Formula & Case & Theory & Remark & log10 of the net turnover frequency in s⁻¹ at 150 °C, neglecting competing reactions & log10 of the net turnover frequency in s⁻¹ at 250 °C, neglecting competing reactions & log10 of the net turnover frequency in s⁻¹ at 350 °C, neglecting competing reactions \\
\hline
amorphous SiO$_{2}$ film surface with an areal OH density of 4.1/nm² & reaction [C2H3O2]* + Ru(cymene)(chd) → [C2H3O2]Ru(cymene)* + chd (Ru(cymene)(chd) = (1,3-cyclohexadiene)(p-cymene)ruthenium) at a full inhibitor layer of acetic acid (bound by AcOH + OH* → C2H3O2* + H2O; 3.4 per nm²), less one molecule per cell,, 1.45 nm² periodic slab, gas held at 10 Pa & transition-state theory on ωB97M-V//r²SCAN+rVV10 & not checked against measurements; from a constrained structure, not a true saddle; one patch of a glass that a learned potential made; the slab has a lower form; the true top may be higher; with estimated vibrations & -32.5 & -26.8 & -22.9 \\